Computed values

crystal; case; method; remark; result
amorphous Ga-Zn oxide (Ga:Zn = 5:1); "Ga atom (neighbours O at 1.94, 1.95, 2.06 and 2.12 Å; H at 1.53 Å; nearest metal Ga at 3.06 Å; 1.53 Å from the defect) at an O vacancy holding two H (charge 0; as two H on metals; the missing O was bonded to 3 Ga; nearest metals Ga at 1.9 Å, Ga at 2.1 Å, Ga at 2.6 Å, Ga at 3.0 Å and Ga at 3.4 Å)"; HSE06 ΔSCF on r²SCAN geometries; "not checked against measurements; a learned potential made the glass"; ΔEB(Ga 2p) with respect to the pristine-film Ga average -0.54 eV
Si₃N₄ on the polar planes of Al₀.₂₅Ga₀.₇₅N; "Ga atom (bonded to 3 N at 1.95 to 1.97 Å; 1.7 Å from the defect's centre; 0.6 Å into the Al0.25Ga0.75N from the interface at the metal face (0001) of Al0.25Ga0.75N) at an N vacancy (charge +1; 1.2 Å into the amorphous Si3N4 from the interface at the metal face (0001) of Al0.25Ga0.75N) in a stack"; PBEsol ΔSCF on HSE06 geometries; "atoms' shifts narrowly missed their lab check; one small model of the interface"; "Ga 2p core-level shift (CLS) from the mean binding energy inside the Al₀.₂₅Ga₀.₇₅N in the absence of the defect 0.44 eV; Ga 2p core-level shift in the initial-state approximation, relative to the average for atoms inside the Al₀.₂₅Ga₀.₇₅N in the absence of the defect 0.75 eV; contribution of final-state effects to the gallium 2p XPS peak shift from the mean position inside the Al₀.₂₅Ga₀.₇₅N without the defect -0.31 eV"
a-InGaO (In:Ga = 1:1); "Ga atom (with a share of the trapped electrons; neighbours O at 1.89, 1.89, 2.02 and 2.16 Å; nearest metal In at 2.72 Å; 1.71 Å from the defect) at an O vacancy holding one H (charge -1; as H on metal; the missing O was bonded to 1 In and 3 Ga; nearest metals In at 1.5 Å, Ga at 1.7 Å, Ga at 2.1 Å, Ga at 2.7 Å and Ga at 3.0 Å)"; HSE06 ΔSCF on r²SCAN geometries; "not checked against measurements; a learned potential made the glass; metals trap two of the electrons, and in HSE06 such forms are almost never as stable as charge +1; includes a lasting rearrangement of the glass; without the cell's charged background, about 0.2 eV higher per unit of positive charge"; ΔEB(Ga 2p) with respect to the pristine-film Ga average -0.49 eV
amorphous InGaZnO₄ with an amorphous HfO₂ overlayer; "Ga atom (bonded to 4 O at 1.82 to 1.88 Å; 2.7 Å from the defect's centre; 5.8 Å into the amorphous InGaZnO4 from the other interface) at an O vacancy (charge +2; 6.5 Å into the amorphous InGaZnO4 from the interface) in a stack"; HSE06 ΔSCF; "atoms' shifts narrowly missed their lab check; one small model of the interface"; Ga 2p binding energy shift with respect to the same atom without the defect 0.52 eV
Al₂O₃ on (0001)-oriented Al₀.₂₅Ga₀.₇₅N; "Ga atom (bonded to 3 N at 1.87 to 1.89 Å and 1 H at 1.91 Å; bonded to the added H; 3.5 Å into the Al0.25Ga0.75N from the interface at the N face (000-1) of Al0.25Ga0.75N) at interstitial H (charge +1; 5.4 Å into the Al0.25Ga0.75N from the interface at the N face (000-1) of Al0.25Ga0.75N) in a stack"; PBEsol ΔSCF on HSE06 geometries; "atoms' shifts narrowly missed their lab check; one small model of the interface; the glass has partly ordered"; "Ga 2p core-level shift (CLS) from the mean binding energy inside the Al₀.₂₅Ga₀.₇₅N in the absence of the defect 1.29 eV; Ga 2p core-level shift in the initial-state approximation, relative to the average for atoms inside the Al₀.₂₅Ga₀.₇₅N in the absence of the defect 1.37 eV; contribution of final-state effects to the gallium 2p XPS peak shift from the mean position inside the Al₀.₂₅Ga₀.₇₅N without the defect -0.08 eV"
pseudomorphic Al₀.₂₅Ga₀.₇₅N/GaN(0001); "Ga atom (bonded to 3 N at 1.95 to 2.00 Å; 1.9 Å from the defect's centre; 6.3 Å into the GaN from the interface at the Ga face (0001) of GaN) at an N vacancy (charge 0; spin moment 1 μB; 6.2 Å into the GaN from the interface at the N face (000-1) of GaN) in a stack"; r²SCAN ΔSCF on HSE06 geometries; "atoms' shifts narrowly missed their lab check; one small model of the interface; the alloy is an ordered stand-in; the mean of any spin-split line; includes a move of the unpaired electrons, which photoemission may not show"; Ga 2p core-level shift (CLS) from the mean binding energy inside the GaN in the absence of the defect -0.26 eV
amorphous SiO2 on amorphous InGaZnO4; "Ga atom (bonded to 3 O at 1.80 to 1.83 Å and 1 F at 1.91 Å; bonded to the added F; 5.8 Å into the amorphous InGaZnO4 from the interface) at an O vacancy with added F (charge +1; 6.4 Å into the amorphous InGaZnO4 from the interface) in a stack"; HSE06 ΔSCF; "atoms' shifts narrowly missed their lab check; one small model of the interface"; Ga 2p binding energy shift with respect to the same atom without the defect 0.94 eV
a-GaZnO (Ga:Zn = 2:1); "Ga atom (neighbours O at 1.86, 1.97, 2.04 and 2.09 Å; H at 1.60 Å; nearest metal Zn at 2.91 Å; 1.6 Å from the defect) at an O vacancy holding two H (charge 0; as two H on metals; the missing O was bonded to 2 Ga and 2 Zn; nearest metals Zn at 1.7 Å, Ga at 2.0 Å, Ga at 2.2 Å, Zn at 2.4 Å and Zn at 3.5 Å)"; HSE06 ΔSCF on r²SCAN geometries; "not checked against measurements; a learned potential made the glass"; ΔEB(Ga 2p) with respect to the pristine-film Ga average -0.10 eV